A surface Ti atom (bonded to 5 N, and to N of the adsorbate; 0.1 Å below the adsorbate-free surface's top heavy atom) beside intact adsorbed trisilylamine on bare TiN(100) surface (coverage = 0.86/nm2) was studied in PBEsol ΔSCF on r2SCAN+rVV10 geometries (remark: its lab check passed, but had no case like this; at best metastable, as a reacted form is lower), where its Ti 2p3/2 relative binding energy (substrate line set to zero) equals -0.09 eV.

A surface Ti atom (bonded to 7 Si, and to O of the adsorbate; level with the adsorbate-free surface's top heavy atom) beside intact adsorbed acetone on clean (001) face of TiSi2 in the C54 structure (coverage = 0.64/nm2) was studied in RPBE ΔSCF on r2SCAN+rVV10 geometries (remark: its lab check passed, but had no case like this; the thin slab distorts; the surface is metastable, as it has a lower form), where its Ti 2p3/2 relative binding energy (substrate line set to zero) equals 0.53 eV.